Simulation summary

Formula & Space group & Case & Functional & Remark & Formation energy [eV/atom] \\
\hline
NbMo2WSe8 & Pmm2 & - & PET-OMat-S (machine-learned potential) & doubtful: it includes the strain energy of another functional's geometry & -0.67 \\
Sb4S3Se3 & Pmn21, no. 31 & nanosheet, thickness 1 layer & SevenNet-0+D3(BJ) (machine-learned potential) & - & -0.22 \\